First-principles data

Ti3Ta2Ru4Co (space group P4mm), (110) surface, 6.4 Å film
functional: DFT-HSE06
workfunction: 4.64 eV